{"compound": "Li3NiIr5Zn", "space_group": "Cm, no. 8", "system": "(1 0 1) surface, no spin", "method": "GGA-PBEsol", "surface energy [J m⁻²]": 1.91}
{"compound": "AlSn2F7", "space_group": "C2/m", "method": "r²SCAN", "density ρ [g/cc]": 4.24, "atomisation energy per atom [eV/atom]": 4.58}